First-principles data

PBEsol on HSE06 geometries gives Cr on Ge's site in rutile GeO2 (P42/mnm) (charge -1, spin 3/2, about D2h symmetry, nucleus: Ge with 6 O at 1.84 to 1.92 Å, 2.86 Å from the atom with the most spin, mean of 2 alike) a quadrupole coupling eQVzz/h of ⁷³Ge of -21.7 MHz and a net spin on the atom (in its Voronoi cell) of 0.009 electrons. PBEsol on HSE06 geometries gives the germanium–nitrogen complex ($\mathrm{Ge_{Al}}$–$\mathrm{N_{O}}$) in alpha-Al$_2$O$_3$ (charge -1, spin 1/2, about C1 symmetry, nucleus: Ge with 1 N at 1.79 Å and 4 O at 1.98 to 2.21 Å, part of the defect and with the most spin) (remark: this charge is never the stable one) a quadrupole coupling eQVzz/h of ⁷³Ge of 98.5 MHz and a net spin on the atom (in its Voronoi cell) of 0.390 electrons.